First-principles data

SiMe2(NMe2)2 adsorbed on 4H-SiC(0001), with one OH on each top Si atom, undissociated, 1.02 molecules/nm² / r²SCAN+rVV10 (remark: an idealized termination) / shortest O-H···N hydrogen bond length, from surface H to acceptor N 1.97 angstrom / largest adsorption-induced change in Si-N bond length 0.043 angstrom / largest adsorption-induced change in C-N bond length 0.017 angstrom / largest adsorption-induced change in Si-C bond length -0.012 angstrom
H₂O/a-SiO₂ (2.1 OSiMe3 nm⁻², 2.1 OH nm⁻²), undissociated, 0.69 molecules/nm² / r²SCAN+rVV10 (remark: distant slab atoms move, so it may depend on the cell's size; one small patch, and a learned potential made the glass; the surface is metastable, as it has a lower form) / minimum H-bond length, surface O-H···O (H···acceptor distance) 1.68 angstrom / largest adsorption-induced change in O-H bond length 0.013 angstrom
Zr(NMe2)4 adsorbed on TiN(111), with a full layer of NH in the places of the next N, undissociated, 0.68 molecules/nm² / r²SCAN+rVV10 (remark: an idealized termination) / minimum H-bond length, surface N-H···N (H···acceptor distance) 2.40 angstrom / largest adsorption-induced change in Zr-N bond length 0.013 angstrom
1-dimethylamino-2-methyl-2-propanol adsorbed on hydroxylated α-Al2O3(0001), with 15.3 bridging OH per nm², undissociated, 0.73 molecules/nm² / r²SCAN+rVV10 / closest H···O hydrogen-bonding contact from adsorbate O-H to the acceptor O 1.65 angstrom / largest adsorption-induced change in O-H bond length 0.024 angstrom
HF on OH-terminated Si(111), all top-layer Si dangling bonds capped by OH, undissociated, 0.87 molecules/nm² / r²SCAN+rVV10 (remark: an idealized termination) / shortest hydrogen bond donated by the adsorbate's F-H group, H···O distance 1.43 angstrom / largest adsorption-induced change in F-H bond length 0.074 angstrom
HF adsorbed on Ge(100)-(2×1), with one Cl on each dimer atom, coverage 0.78 per nm², intact / r²SCAN+rVV10 / shortest hydrogen bond donated by the adsorbate's F-H group, H···Cl distance 2.15 angstrom / largest adsorption-induced change in F-H bond length 0.021 angstrom
HfCp2Cl2 adsorbed on amorphous Si2N2O with 1.7 NH2, 3.4 OH and 3.4 NH per nm², undissociated, 0.85 molecules/nm² / r²SCAN+rVV10 (remark: one small patch, and a learned potential made the glass; the surface is metastable, as it has a lower form) / shortest N-H···Cl hydrogen bond length, from surface H to acceptor Cl 2.44 angstrom / largest adsorption-induced change in Hf-C bond length 0.022 angstrom / largest adsorption-induced change in Hf-Cl bond length 0.015 angstrom / largest change in d(C–C) from the free to the adsorbed molecule 0.012 angstrom
Si(OEt)4 adsorbed on β-Si3N4(0001) with 6.0 NH2 and 6.0 NH per nm², coverage 0.67 per nm², intact / r²SCAN+rVV10 / shortest N-H···O hydrogen bond length, from surface H to acceptor O 2.12 angstrom
H₂S on the GaN(0001) surface with 3/4 ML NH₂ and 1/4 ML NH₃ on the top Ga atoms, undissociated, 0.95 molecules/nm² / r²SCAN+rVV10 (remark: the slab has an unscreened polarization field) / shortest hydrogen bond donated by the adsorbate's S-H group, H···N distance 2.27 angstrom / largest adsorption-induced change in S-H bond length 0.014 angstrom